Simulation summary

Formula & Symmetry & System & Theory & Remark & Principal ¹⁷O hyperfine value (smallest in size) [MHz] & Principal ¹⁷O hyperfine value (middle in size) [MHz] & Principal ¹⁷O hyperfine value (largest in size) [MHz] & Core-polarization part of the isotropic ¹⁷O hyperfine coupling [MHz] \\
\hline
monoclinic hafnium(IV) oxide & - & Lu–Lu complex (Lu$_\text{Hf}$–Lu$_\text{Hf}$), charge -1, spin 1/2, about C1 symmetry, nucleus: O with 2 Hf at 2.00 to 2.12 Å and 1 Lu at 2.15 Å, 2.85 Å from the atom with the most spin & HSE06 & this charge is never the stable one & -1.65 & -2.00 & -20.6 & 5.12 \\
α-aluminum(III) oxide & - & Ru-on-Al substitution, charge -2, spin 1/2, about C1 symmetry, nucleus: O with 4 Al at 1.79 to 2.09 Å, 4.31 Å from the atom with the most spin & HSE06 & this charge is never the stable one & -4.51 & -4.63 & -5.83 & 0.17 \\
magnesium monoxide & - & B–F complex (B$_\text{Mg}$–F$_\text{O}$), charge +1, spin 1/2, about Cs symmetry, nucleus: O with 5 Mg at 1.97 to 2.06 Å, 2.77 Å from the atom with the most spin, mean of 2 alike & HSE06 & - & -36.7 & -36.8 & -51.6 & 3.23 \\
α-quartz silicon(IV) oxide & P3$_{2}$21 & Re-on-Si substitution, charge 0, spin 1/2, about C2 symmetry, nucleus: O with 2 Si at 1.61 Å, 4.25 Å from the atom with the most spin, mean of 2 alike & HSE06 & - & -0.38 & -0.38 & -1.05 & 0.06 \\
rutile GeO2 & P42/mnm & N on O's site next to N on O's site, charge 0, spin 1, about C2h symmetry, nucleus: O with 3 Ge at 1.88 to 1.90 Å, 2.47 Å from the atom with the most spin, mean of 2 alike & HSE06 & - & 1.47 & 3.07 & 3.77 & 0.16 \\
hafnium zirconate & Pc & C–F complex (C$_\text{O}$–F$_\text{O}$), polar orthorhombic phase, Hf and Zr in alternate (001) planes, charge 0, spin 1/2, on the O site with 1 Hf and 2 Zr at a mean 2.11 Å and the O site with 2 Hf and 2 Zr at a mean 2.19 Å, about C1 symmetry, nucleus: O with 2 Hf at 2.07 to 2.12 Å and 1 Zr at 2.14 Å, 4.3 Å from the atom with the most spin & HSE06 & this charge is never the stable one & -7.88 & -7.93 & -17.0 & 2.39 \\
cubic Y2O3 & Ia-3 & Al on Y's site, charge +2, spin 1, on the Y site with 6 O at a mean 2.28 Å, about C2 symmetry, nucleus: O with 1 Al at 1.85 Å and 3 Y at 2.43 to 2.66 Å, 2.81 Å from the atom with the most spin, mean of 2 alike & HSE06 & - & 3.04 & -4.87 & -14.9 & 7.12 \\
hexagonal lanthanum sesquioxide & - & vanadium-on-La substitution, charge 0, spin 1, about C3v symmetry, nucleus: O with 1 V at 1.97 Å and 3 La at 2.36 Å, 1.97 Å from the atom with the most spin & HSE06 & - & -1.96 & -1.96 & 6.26 & 2.50 \\
baddeleyite (zirconium(IV) oxide) & - & N–Nb complex (N$_\text{O}$–Nb$_\text{Zr}$), charge +1, spin 1/2, on the O site with 3 Zr at a mean 2.09 Å, about C1 symmetry, nucleus: O with 3 Zr at 2.03 to 2.18 Å, 2.81 Å from the atom with the most spin & HSE06 & this charge is never the stable one & -4.02 & -4.32 & -18.7 & 3.93 \\
anatase TiO2 & I41/amd & vanadium (V, which isn't a vacancy) on Ti's site, charge 0, spin 1/2, about Cs symmetry, nucleus: O with 1 V at 1.87 Å and 2 Ti at 1.97 to 1.98 Å, 1.87 Å from the atom with the most spin & HSE06 & - & -4.08 & 4.99 & 10.5 & -1.83 \\
zircon-type hafnium(IV) silicate & - & Al–Y complex (Al$_\text{Si}$–Y$_\text{Hf}$), charge -1, spin 1/2, about Cs symmetry, nucleus: O with 1 Al at 1.79 Å, 1 Hf at 2.26 Å and 1 Y at 2.28 Å, with the most spin & HSE06 & - & 82.1 & 84.7 & -298 & 106 \\
tetragonal strontium titanium trioxide & I4/mcm & Mo-on-Ti substitution, charge 0, spin 1, about C4h symmetry, nucleus: O with 1 Ti at 1.88 Å, 1 Mo at 2.02 Å and 4 Sr at 2.78 to 2.80 Å, 2.02 Å from the atom with the most spin, mean of 2 alike & HSE06 & some of the distortion may be the host's own & 2.46 & 2.46 & 5.81 & 0.85 \\